Computed values

[r²SCAN+rVV10, for the best-conducting or the mean polarisation] Sr4C13P2 [P-3]: first plasmon energy Ep (best-conducting or mean polarisation) = 1.87 eV
[r²SCAN with spin-orbit coupling] Ag4SbSe4Br [I-4]: Rashba coupling strength αR at the bottom of the conduction band in r2SCAN = 0.03 eV Å, valley splitting at the valence band maximum (r2SCAN) = 0.000 meV
[r²SCAN+rVV10] K2HgSnSe4 [I-42m]: theoretical smallest direct band-gap energy Eg,dir = 1.99 eV
[DFT-r2SCAN] ScCd3 [P63/mmc]: calculated density = 7.52 g cm⁻³, formation energy with respect to competing phases = -26 meV atom⁻¹, cohesive energy of the solid = 2.05 eV/atom, density of states at the Fermi level = 0.55 per eV per atom
[DFT-r2SCAN] MoReBe4 [F-43m]: theoretical electronic band gap = 0.00 eV
[r²SCAN+rVV10] cuprite Cu2O: heat of formation = -0.49 eV/atom [experiment: formation enthalpy -168.6 kJ/mol (cubic)]
[r²SCAN+rVV10] BiSbCl4 [P1]: magnetic moment per atom = 0.00 μB/atom
[a calculation of effective masses (r²SCAN on HSE06+D3's structure, without spin-orbit coupling)] SnSe [Pnma]: lightest principal electron mass = 0.06 m_0, maximum directional electron effective mass = 1.57 m_0, conduction-band density of states effective mass = 0.50 m_0, energy separation to the next conduction band at the CBM = 2.67 eV, smallest vertical gap to the next band up among states near the conduction band edge = 0.85 eV, average effective mass of holes = 0.16 m_0 [experiment: hole mass 0.15 m_e (orthorhombic, distorted NaCl)]